PH3 adsorbed on amorphous SiO2 with 4.1 Si-CH3 per nm², coverage 0.69 per nm², intact by HSE06-D3//r2SCAN+rVV10 (remark: not checked against measurements; one small patch, and a learned potential made the glass) → adsorption energy (negative if bound) -0.40 eV